Computed values

omega-phase titanium, uniaxial [1-100] strain of +2.4% by AM05 (remark: doubtful: the average over energy may be far from the value at the Fermi level itself, and can even change the other way) → density of electronic states g(E) within roughly 0.2 eV on either side of the Fermi level 1.018 states/eV per atom